* Al0.75Sc0.25N (wurtzite), In content 16.7% of cation sites, stress-free, one quasi-random Al28Sc12In8N48 cell, single domain: r²SCAN+rVV10 (remark: not checked against measurements) piezoelectric stress constant e33 1.94 C/m², piezoelectric stress constant e31 -0.67 C/m², piezoelectric stress constant e15 -0.32 C/m², e31,f -1.65 C/m²
* aqueous conversion of [Bi(CH3N5)(OH)(H2O)4]²⁺ (pentagonal pyramidal, singlet, ligand bound by 1 ring N, protonated at ring N) to [Bi(CH3N5)(OH)(H2O)3]²⁺ (square pyramidal, singlet, ligand bound by 1 ring N, protonated at ring N), balanced by liquid water; ligand, in any protonation state: 5-aminotetrazolate: ωB97M-V/SMD//B3LYP-D4 with 12 explicit outer waters and a learned potential's vibrations (remark: not checked against measurements; unsure by about 10 kJ/mol) standard Gibbs energy change at 25 °C 25.0 kJ/mol
* loss of one Cl atom from adsorbed SiBr2Cl2 to the surface, forming SiBr2Cl* and Cl*, on Si-terminated Mo5Si3(110): rev-vdW-DF2 breaking Cl-Si bond distance at the TS 2.23 Å, ν_imag of the transition state (magnitude, slab frozen) 68 1/cm, transition-state net Bader charge of the adsorbate -0.28 e, zero-point energy contribution to the forward activation barrier -0.02 eV
* AlFI2 adsorbed on Al/Ni-terminated NiAl(110): optB88-vdW//rev-vdW-DF2 (remark: the same calculation in rev-vdW-DF2 missed its lab check; a bond is so stretched that an adsorbate may be little more than its pieces; some starts fell apart, so it may be short-lived) ΔE_ads (negative for stable adsorption) -2.13 eV, E_f (vs. Al(s), HF(g), HI(g), H2(g)) -5.44 eV
* transition state of the gas-phase protolysis Ni(CH2CHCH2)Cp + HCl → NiCpCl + CH3CHCH2, singlet path: ωB97X-D3(BJ) length of the forming H–C bond 1.30 Å, forming-bond H-C Mayer BO 0.53
* Si(100)-(2×1):H with one H on each dimer atom, etch step (*Si)2(*SiH)SiH + F(g) → (*Si)2(*SiH)Si• + HF(g) (F• taking H), 1.18 nm² cell: HSE06-D3(BJ)//r²SCAN+rVV10 with a CCSD(T) cluster correction (remark: this method missed its lab check on barriers; no saddle was found; semilocal DFT tends to lower or remove radicals' barriers) max_(i<j) (Ej − Ei) along the reaction path, including desorption 0.09 eV
* Mo (110), bare, reaction benzotriazole → C6H4N3* + H* (by N-H scission), 1.12 nm² cell: RPBE//r²SCAN+rVV10 (remark: r2SCAN+rVV10 missed its lab check on barriers) Ea from the adsorbed state 0.90 eV, TS energy relative to separated reactants -0.49 eV
* non-crystalline InGaZnO4, O atom (bonded to 2 In, 1 Ga and 1 Zn; 2.82 Å from the defect) at interstitial H (charge -1; as a hydroxyl; nearest metals Ga at 2.3 Å, In at 2.8 Å, In at 2.9 Å, In at 3.2 Å and In at 3.3 Å): r²SCAN (remark: not checked against measurements; a learned potential made the glass; it may ionize in a larger cell; metals trap two of the electrons, and in HSE06 such forms are almost never as stable as charge +1; without the cell's charged background, about 0.2 eV higher per unit of positive charge; with the core hole its sign may differ) initial-state O 1s binding energy relative to the average for oxygen in the defect-free film -0.40 eV, initial-state oxygen 1s core-electron binding energy minus that of the same atom without the defect -0.07 eV
* SiMe3(NMe2) adsorbed on α-cristobalite SiO2(101) with 4.9 F per nm², coverage 0.61 per nm², intact: RPA+rSE@PBEsol//r²SCAN+rVV10 (remark: not checked against measurements) binding energy to the surface (negative if bound) -0.61 eV
* amorphous oxide with a metal composition of In:Ga:Zn = 3:2:1, H atom (neighbours In at 1.73 Å (which has 4 O), In at 2.40 Å (6 O); nearest O at 2.47 and 2.50 Å) at an O vacancy holding two H (charge 0; as two H on metals; the missing O was bonded to 2 In and 1 Zn; nearest metals In at 2.0 Å, Zn at 2.3 Å, In at 2.4 Å, Ga at 2.8 Å and Ga at 3.4 Å): HSE06 on r²SCAN geometries (remark: such values missed their lab check, which had only other elements; a learned potential made the glass) NQCC C_Q for ²H 0.057 MHz, asymmetry parameter η of the electric field gradient tensor 0.10
* polar Pca2₁ HfO2 with cation-site fractions of 6.25% La and 6.25% Ta, stress-free, one quasi-random Hf28La2Ta2O64 cell: r²SCAN (remark: not checked against measurements) mean optical dielectric constant 4.76
* amorphous Ga-Zn oxide (Ga:Zn = 1:2), Zn atom (neighbours O at 1.85, 1.94, 1.96 and 2.06 Å; nearest metal Zn at 2.75 Å; 4.87 Å from the defect) at an O vacancy holding one H (charge 0; as H on metal; the missing O was bonded to 2 Ga and 1 Zn; nearest metals Zn at 1.6 Å, Ga at 1.8 Å, Zn at 3.0 Å, Ga at 3.0 Å and Zn at 3.4 Å): HSE06 on r²SCAN geometries (remark: a learned potential made the glass; this form is never the stable one in HSE06) atomic s spin population ρs in the PAW sphere -0.001 electrons, np↑ − np↓ within the atomic PAW sphere -0.001 electrons, net spin of d character in the atom's projector augmented-wave sphere 0.002 electrons
* t-Hf0.5Zr0.5O2:Pb (P42/nmc) with 3.12% Pb on the cation sublattice and 1.56% charge-compensating V_O on the O sublattice, stress-free, one quasi-random Zr16Hf15PbO63 cell: r²SCAN+rVV10 (remark: this method missed its lab check; the cell is held, and may deform if free; linear only in small fields; functionals disagree widely) mean static dielectric constant at fixed strain 70.0, ε_min^S (static, smallest principal value) 19.7, intermediate principal component of the static permittivity tensor (clamped) 82.6, greatest principal value of the static relative permittivity tensor at zero strain change 107.8
* gaseous AlCl2(OtBu): PBE0-D3(BJ) d_min(Al-Cl), central atom to ligand 2.073 Å, longest Al-Cl bond length, centre to ligand 2.083 Å, Al-L bond length (L bound through O) 1.661 Å, IAO atomic charge at the Al centre 1.17 e, q_Bader(Al), central atom 2.45 e
* Si nitride Si-N bond cleavage by F⁻ (SiF3-NHSiH3 cluster, water as solvent), 1 further explicit water, etchant at 1 mol/L, associative path: ωB97M-V/SMD//B3LYP-D4 (remark: this method missed its lab check; with so few waters the separated reactants lie too high, so the etchant seems too reactive) relative electronic energy of the product complex (separated reactants set to zero) -144.6 kJ/mol
* bare TiN(100), reaction ethanedithiol → C2H5S2* + H* (by S-H scission, on the surface's metal atoms; ethanedithiol = 1,2-ethanedithiol), 1.16 nm² cell, gas at 10 Pa: transition-state theory on r²SCAN+rVV10 (remark: this method missed its lab check on sticking probabilities; a structure isn't fully relaxed; assumes that the H is carried off; its electronic state is in doubt; with estimated vibrations) log10 of the site-normalized net reaction rate in s⁻¹ at 150 °C, with competing channels neglected 4.4, log10 of the site-normalized net reaction rate in s⁻¹ at 250 °C, with competing channels neglected 4.4, log10 of the site-normalized net reaction rate in s⁻¹ at 350 °C, with competing channels neglected 4.2, log10 of the site-normalized net reaction rate in s⁻¹ at 450 °C, with competing channels neglected 3.8
* w-AlN with 12.5% Hf and 4.17% compensating vacancies on the cation sublattice, stress-free, one quasi-random Al40Hf6N48 cell: GGA-PBEsol (remark: the same calculation in r2SCAN+rVV10 missed its lab check) ε∞ (E ⊥ c) 4.98, ε∞ parallel to c 5.26
* the gas-phase dissociative electron attachment e⁻ + AsH2(NEt2) → AsH2 + NEt2⁻: B2GP-PLYP-D3(BJ)//ωB97X-D3(BJ) (remark: not checked against measurements) minimum energy thermochemically required for the reaction at 0 K 1.56 eV
* RP-type layered perovskite Sr3Sn2O7, stress-free, space group Cmc21, the ideal Ruddlesden-Popper cell's axes a ≤ b, single domain at 0 K and fixed strain: LDA (remark: not checked against measurements) static dielectric constant along a 16.7, εb(0) 16.7, static relative permittivity along the c axis 12.6
* benzaldehyde adsorbed on amorphous Si3N4 with 4.3 NH2 and 4.3 NH per nm², coverage 0.86 per nm², reacted: its O on 1 Si, 1 of its C on 1 N, inserted into a surface bond, and in the surface 1 Si-N bond opened and 1 Si-N bond formed: ωB97M-V//r²SCAN+rVV10 (remark: not checked against measurements; one small patch, and a learned potential made the glass; the surface is metastable, as it has a lower form; other products may be lower) reactive adsorption energy relative to the gas-phase molecule (negative = exothermic) -1.54 eV
* AlN (wurtzite), Yb content 8.33% of cation sites, stress-free, one quasi-random Al44Yb4N48 cell: r²SCAN (remark: the same calculation in r2SCAN+rVV10 missed its lab check) ε∞ (E ⊥ c) 4.40, ε∞ parallel to c 4.58
* TaReSi (space group Ima2), r2SCAN structure, axes c < a < b: LAK + Boltzmann transport with a constant relaxation time (remark: the same calculation in r2SCAN missed its lab check on Hall coefficients for a constant mean free path) normal Hall coefficient at 295 K (low field along a, negative for n-type conduction) 9.24 ×10⁻¹⁰ m³/C, low-field ordinary Hall constant at 295 K for a field applied along the b direction (positive if hole-like) -14.2 ×10⁻¹⁰ m³/C, normal Hall coefficient at 295 K in a weak magnetic field parallel to c (negative for n-type conduction) 4.20 ×10⁻¹⁰ m³/C, directionally averaged low-field Hall coefficient R0 at T = 295 K -0.259 ×10⁻¹⁰ m³/C
* a 5-atom Ag cluster on hydroxylated α-Al2O3(0001), with 15.3 bridging OH per nm², lowest form found, unreacted with the surface: GGA-PBEsol (remark: the same calculation in r2SCAN+rVV10 missed its lab check) −E_form per atom of the adsorbed cluster, relative to isolated adatoms (positive = stable) 1.23 eV, energy to remove one atom from the cluster as an isolated adatom 1.37 eV, ΔE per atom relative to bulk metal 1.40 eV, cluster binding energy per atom with respect to atoms in vacuum (> 0 if bound) 1.69 eV, binding energy relative to separate adsorbed clusters of 3 and 2 atoms (positive if bound) 1.39 eV
* one Zn interstitial in porous carbon-doped oxide (SiCOH) with a methyl-to-Si ratio of 2/3, charge +2, Fermi level at mid-gap, mean over cells' lowest sites: r²SCAN (remark: not checked against measurements; the glass is a bond-switching model) solution energy referenced to bulk Zn 3.78 eV, incorporation energy relative to an isolated Zn atom 2.31 eV
* 4H-SiC, hydrogen interstitial defect paired with chlorine substituting for carbon, 4H polytype, charge +2, Cs symmetry, local vibrational mode: the highest of 3, mainly a stretch of Si-H: HSE06 at r²SCAN's lattice (remark: the structure may be metastable in r2SCAN) harmonic wavenumber ν̃ 2320 1/cm
* CaZn2Ge2 (space group I4/mmm), r2SCAN structure: HSE06 + Boltzmann transport with a constant mean free path (remark: the same calculation in r2SCAN missed its lab check; a component's sign depends on the scattering that is assumed) normal Hall coefficient at 295 K (low field along a, negative for n-type conduction) 1.07 ×10⁻¹⁰ m³/C, normal Hall coefficient at 295 K in a weak magnetic field parallel to c (negative for n-type conduction) -1.27 ×10⁻¹⁰ m³/C, directionally averaged low-field Hall coefficient R0 at T = 295 K 0.288 ×10⁻¹⁰ m³/C
* adsorbed CH3CH2CH2C on Si-terminated C54-TiSi2(111): rev-vdW-DF2 nearest-neighbour C_ads–Si_surf distance 1.89 Å, nearest-neighbour C_ads–Ti_surf distance 2.24 Å, longest carbon-carbon bond length in the adsorbate 1.55 Å
* gaseous Ir(CO)(N2), name: carbonyl(dinitrogen)iridium: binary-encounter-Bethe (BEB) theory on Hartree-Fock orbitals with an ωB97M-V threshold (remark: not checked against measurements; Hartree-Fock's electronic state may differ from DFT's) total electron ionization (EI) cross-section maximum 11.4 Å², electron ionization (EI) cross-section peak energy 82 eV
* isolated Ir atom on suspended pristine bilayer SiO2 (hexagonal), at the transition state for passing through: r²SCAN+rVV10 (remark: the top is a crossing of two electronic states) atom–sheet distance, measured from the sheet's mid-plane 2.47 Å, atoms-in-molecules (AIM) charge on Ir 0.00 e, m_Hirshfeld(Ir) 0.97 Bohr magnetons, net spin magnetization 1 Bohr magnetons, minimum Ir–O separation 2.46 Å, minimum Ir–Si separation 3.11 Å
* Si2N2O (space group Cmc21), Cu on Si's site, charge 0, spin 3/2, about C1 symmetry, nucleus: Cu with 1 O at 1.81 Å and 3 N at 1.87 to 1.89 Å, part of the defect and with the most spin: DD-PBE0 on HSE06 geometries (remark: not checked against measurements) copper-63 quadrupolar coupling constant 56.7 MHz
* gaseous NbF4(NH3), name: amminetetrafluoroniobium: ωB97M-V//ωB97X-D3(BJ) (remark: not checked against measurements) adiabatic ionization energy (AIE) 7.23 eV
* the Σ9 (111)/(-1-15)[1-10] asymmetric tilt grain boundary in L12 Al3Sc: RPBE (remark: not checked against measurements) grain boundary formation energy 0.715 J m⁻²